Calculated properties

PET-MAD-S 1.6 (machine-learned potential) gives In2GeTe (I-42d) an energy of formation of -0.25 eV/atom. LDA predicts that Sn2Ge3SSe4 (R3m) (remark: doubtful: it includes the strain energy of another functional's geometry) has an energy of formation of -0.34 eV/atom. HSE06 gives Cd₃S₂Se (Imm2) an energy of formation of -0.78 eV/atom. r²SCAN+rVV10 gives V3IrGeSi3 (R3) an energy of formation of -0.46 eV/atom.